First-principles data

Ti2AlN (P63/mmc), MAX phase, [10-10] uniaxial tension, transverse stresses relaxed
functional: r2SCAN
Ti-N bond length (most elongated bond of this type) under a tensile strain of 0%: 2.076 Å
Ti-N bond length (most elongated bond of this type) under a tensile strain of 1%: 2.087 Å
Ti-N bond length (most elongated bond of this type) under a tensile strain of 2.5%: 2.104 Å
Ti-N bond length (most elongated bond of this type) under a tensile strain of 5%: 2.136 Å
Ti-N bond length (most elongated bond of this type) under a tensile strain of 7.5%: 2.174 Å
Ti-N bond length (most elongated bond of this type) under a tensile strain of 10%: 2.213 Å

TiN (Fm-3m), ordered alloy with zirconium at a site fraction x = 1/8 on the titanium sublattice, neutral Ti7ZrN8 cell of symmetry Fm-3m, in tension along [100], other stresses relaxed
functional: r2SCAN
Ti-N bond length (most elongated bond of this type) under a tensile strain of 0%: 2.089 Å
Ti-N bond length (most elongated bond of this type) under a tensile strain of 1%: 2.112 Å
Ti-N bond length (most elongated bond of this type) under a tensile strain of 2.5%: 2.148 Å
Ti-N bond length (most elongated bond of this type) under a tensile strain of 5%: 2.209 Å
Ti-N bond length (most elongated bond of this type) under a tensile strain of 7.5%: 2.272 Å
Ti-N bond length (most elongated bond of this type) under a tensile strain of 10%: 2.336 Å